Simulation summary

formula	space group	case	functional	remark	result
carbon (C)	Fd-3m	substitutional Mg atom (Mg(C)), total spin moment of 3 μB in the +1 charge state and 2 μB in the 0 charge state	HSE	such values missed their lab check	emission width at 0 K (electron capture at charge +1) 0.27 eV; emission width at 0 K (hole capture at charge 0) 0.27 eV
m-zirconium oxide	-	Cu incorporated on the Zr sublattice (Cu(Zr)), total spin moment of 1 μB in the -2 charge state and 0 μB in the -3 charge state	r²SCAN	the host also self-traps holes; such values missed their lab check	emission width at 0 K (hole capture at charge -3) 0.50 eV
wurtzite aluminium nitride	-	Na incorporated on the Al sublattice (Na(Al)), total spin moment of 3 μB in the +1 charge state and 2 μB in the 0 charge state	HISS	the spin is unsure; such values missed their lab check	emission width at 0 K (electron capture at charge +1) 0.55 eV
alpha-aluminium oxide	R-3c	vacancy–Ga complex (V(O)–Ga(Al)), spin-polarized, total moment 0 μB at charge state +2 and 1 μB at charge state +1, not the lowest-energy structure but a metastable one at charge state +1	r²SCAN	one charge is never the lowest (negative U); such values missed their lab check	emission width at 0 K (electron capture at charge +2) 0.73 eV; emission width at 0 K (hole capture at charge +1) 0.71 eV